{"compound": "clean p(2×2)-reconstructed Ge(100) surface with asymmetric dimers", "system": "band of the Mo-O stretch of O bonded to Mo (one mode per cell) at the reacting site after the step MoO2Cl2 → MoO2Cl* + Cl*, cell area 1.3 nm²", "method": "GGA-PBEsol", "remark": "the product may have lower forms", "mean length of the bonds involved in the stretch [Å]": 1.686}
{"compound": "hydroxylated α-quartz SiO₂(0001) with 9.7 geminal Si–OH per nm²", "system": "band of the O-H stretch of hydrogen-bonded OH bonded to Si (the lower in wavenumber of 2 such; 4 modes per cell) at the reacting site before the step O-H* + HfCl4 → O-HfCl3* + HCl, cell area 1.4 nm²", "method": "r²SCAN+rVV10", "mean length of the bonds involved in the stretch [Å]": 0.979, "Cartesian force constant of the bonded pair projected onto the bond axis [eV/Å²]": 41.3, "hydrogen-bonded H···O separation [Å]": 1.80}
{"compound": "bare β-Si3N4(0001)", "system": "band of the antisymmetric Si-N stretch of N bonded to three Si (mixed with the skeletal bend at Si bonded to three C and N; the higher in wavenumber of 2 such; one mode per cell) at the reacting site after the step SiMe3(NMe2) → SiMe3* + NMe2*, 1.5 nm² cell", "method": "GGA-PBEsol", "remark": "the product may have lower forms", "mean length of the bonds involved in the stretch [Å]": 1.754}
{"compound": "hydroxylated (1̄11)-oriented monoclinic HfO₂ surface with 2.3 × 10¹⁴ terminal and 2.3 × 10¹⁴ bridging OH per cm²", "system": "band of the antisymmetric Hf-O stretch of OH bonded to two Hf (mixed with the Hf-F stretch of F bonded to Hf and W; one mode per cell) at the reacting site after the step O-H* + WF6 → O-WF5* + HF, cell area 1.3 nm²", "method": "GGA-PBEsol", "remark": "other bonds also changed, which the equation doesn't show; the product may have lower forms", "mean length of the bonds involved in the stretch [Å]": 2.137}
{"compound": "Rh(111) with no preadsorbed species", "system": "band of the C-C stretch of CH bonded to two C and Co (the lower in wavenumber of 2 such; one mode per cell) at the reacting site after the step CoCp(CO)2 → Co(C5H5)(CO)* + CO*, cell area 1.0 nm²", "method": "GGA-PBEsol", "remark": "the product may have lower forms", "mean length of the bonds involved in the stretch [Å]": 1.429}
{"compound": "W(110) with no preadsorbed species", "system": "band of the symmetric C-H stretch of CH3 bonded to C (one mode per cell) at the reacting site after the step EtSH → SEt* + H* (EtSH dissociates at a bond to H), cell area 1.1 nm²", "method": "GGA-PBEsol", "remark": "the product may have lower forms", "mean length of the bonds involved in the stretch [Å]": 1.104}
{"compound": "amorphous InGaZnO₄ slab bearing 6.9 OH per square nanometer of surface", "system": "band of the O-H stretch of hydrogen-bonded OH bonded to Ga and In (one mode per cell) at the reacting site before the step O-H* + O-AlCl2* → (O)2AlCl* + HCl (earlier: AlCl3 monomer binds at O-H and loses Cl as HCl), cell area 1.2 nm²", "method": "r²SCAN+rVV10", "remark": "one small patch, and a learned potential made the glass; other bonds also changed, which the equation doesn't show", "mean length of the bonds involved in the stretch [Å]": 0.984, "Cartesian force constant of the bonded pair projected onto the bond axis [eV/Å²]": 39.3, "hydrogen-bonded H···O separation [Å]": 1.77}
{"compound": "bare Mo(110)", "system": "band of the Si-H stretch of SiH bonded to three Mo (one mode per cell) at the reacting site before the step Cl* + SiH3* → SiH3Cl (earlier: SiH3Cl dissociates at its bond to Cl), 1.1 nm² cell", "method": "rev-vdW-DF2", "mean length of the bonds involved in the stretch [Å]": 1.496}
{"compound": "hydroxylated monoclinic ZrO2(-111), with 4.5 bridging OH per nm²", "system": "band of the symmetric Hf-O stretch of O bonded to Hf and Zr (mixed with the Zr-O stretch of O bonded to Hf and Zr; antisymmetric Zr-O stretch of O bonded to Hf and three Zr; one mode per cell) at the reacting site after the step O-H* + O-HfCl3* → (O)2HfCl2* + HCl (earlier: HfCl4 binds at O-H and loses Cl as HCl), 1.3 nm² cell", "method": "GGA-PBEsol", "remark": "the product may have lower forms", "mean length of the bonds involved in the stretch [Å]": 1.993}
{"compound": "bare Ru(0001)", "system": "band of the C-H stretch of CH3 bonded to Si (the lower in wavenumber of 2 such; one mode per cell) at the reacting site after the step SiMe3* → SiMe2* + Me* (earlier: SiMe3(NMe2) dissociates at its bond to NMe2), 1.0 nm² cell", "method": "GGA-PBEsol", "remark": "the product may have lower forms", "mean length of the bonds involved in the stretch [Å]": 1.140}
{"compound": "zincblende ZnS(110) surface with one H₂S adsorbed per surface Zn atom and 1/3 of the molecules dissociated to SH + H", "system": "band of the S-H stretch of weakly hydrogen-bonded SH bonded to three Zn (one mode per cell) at the reacting site before the step S-H* + HfCl4 → S-HfCl3* + HCl, cell area 1.2 nm²", "method": "rev-vdW-DF2", "mean length of the bonds involved in the stretch [Å]": 1.366}
{"compound": "bare Si₀.₅Ge₀.₅(001)-2×1", "system": "band of the Si-H stretch of SiH bonded to two Ge and Si (one mode per cell) at the reacting site after the step SiH3CH3(g) → SiH2CH3* + H* (at the two atoms of one dimer (bare Si and bare Si)), cell area 2.5 nm²", "method": "GGA-PBEsol", "remark": "the product may have lower forms", "mean length of the bonds involved in the stretch [Å]": 1.509}
{"compound": "hydroxylated h-La₂O₃(0001) (10.0 OH nm⁻²)", "system": "band of the O-H stretch of OH bonded to three La (the higher in wavenumber of 2 such; one mode per cell) at the reacting site before the step O-H* + O-HfCl3* → (O)2HfCl2* + HCl (earlier: HfCl4 binds at O-H and loses Cl as HCl), cell area 1.2 nm²", "method": "GGA-PBEsol", "remark": "one of several forms of this termination", "mean length of the bonds involved in the stretch [Å]": 0.972}
{"compound": "4H-SiC(0001) with one Si–H bond at every outermost Si atom", "system": "band of the Si-H stretch of SiH bonded to three C (4 modes per cell) at the reacting site after the step Si-H* + Hf(NMe2)4 → Si-Hf(NMe2)3* + HNMe2, cell area 1.0 nm²", "method": "r²SCAN+rVV10", "remark": "the product may have lower forms", "mean length of the bonds involved in the stretch [Å]": 1.496, "Cartesian force constant of the bonded pair projected onto the bond axis [eV/Å²]": 14.9}
{"compound": "otherwise H-covered Si(110)", "system": "band of the symmetric Ga-C stretch of CH3 bonded to Ga (one mode per cell) at the reacting site after the step Ga(CH3)3(g) → Ga(CH3)2* + CH3* (at two bonded surface atoms (bare Si and bare Si)), 1.3 nm² cell", "method": "r²SCAN+rVV10", "remark": "the product may have lower forms", "mean length of the bonds involved in the stretch [Å]": 1.969, "Cartesian force constant of the bonded pair projected onto the bond axis [eV/Å²]": 11.2}
{"compound": "Ir(111), with a quarter layer of O in fcc hollows (2×2)", "system": "band of the C-H stretch of CH2 bonded to two C (the 2nd highest in wavenumber of 3 such; one mode per cell) at the reacting site after the step Ru(EtCp)2 → C14H17Ru* + H* (Ru(EtCp)2 dissociates at a C-H bond of an ethyl's CH3), 1.0 nm² cell", "method": "r²SCAN+rVV10", "remark": "the product may have lower forms", "mean length of the bonds involved in the stretch [Å]": 1.107, "Cartesian force constant of the bonded pair projected onto the bond axis [eV/Å²]": 24.4}